Simulation summary

[HSE06] CeReCl7 (P4_2/mmc): net magnetic moment = 0.00 μB per atom
[r2SCAN+U+rVV10] Mn2CrSbS6 (Cm): net magnetic moment = 1.10 μB per atom
[r2SCAN+rVV10] KTlBr4 (Pnna): net magnetic moment = 0.00 μB per atom
[HSE06] TlLaO3 (P63/mmc): net magnetic moment = 0.00 μB per atom
[r²SCAN] Ca3ZrO5 (P3): net magnetic moment = 0.00 μB per atom
[r²SCAN] LiHf4As3 (P-31m): net magnetic moment = 0.00 μB per atom
[r2SCAN+rVV10] MoNi3As3 (Amm2): net magnetic moment = 0.00 μB per atom
[PBEsol] CrMn2SiC (Cmcm): net magnetic moment = 0.00 μB per atom
[r2SCAN+rVV10] PtTiF7 (P-1): net magnetic moment = 0.00 μB per atom
[r2SCAN+rVV10] Y3BiO6 (Pm): net magnetic moment = 0.00 μB per atom
[r²SCAN] Sc6TcO12 (R-3) (remark: the magnetic order is undecided): net magnetic moment = 0.00 μB per atom
[r²SCAN] LaAuSn (P6_3mc): net magnetic moment = 0.00 μB per atom
[r2SCAN+U] BaSrTiF6 (P3m1) (remark: the magnetic order is undecided): net magnetic moment = 0.22 μB per atom
[r²SCAN] NaMnGe (P4/nmm): net magnetic moment = 1.30 μB per atom
[PBEsol] Co2Pd14S7 (Fmm2): net magnetic moment = 0.19 μB per atom
[r²SCAN] YInW2N6 (P31m) (remark: the magnetic order is undecided): net magnetic moment = 0.03 μB per atom